monoclinic NiCoAu5Fe3 (Pm), same cell size and shape as Fe3Pt5CoNi | DFT-r2SCAN | density of states within about 0.2 eV of the Fermi level 0.614 states/eV per atom | spin polarisation near the Fermi level -62.44 % | largest spin moment on one atom 3.091 μB
trigonal MnCaTeSO8 (P3m1) | DD-r2SCANH | computed band gap 4.7 eV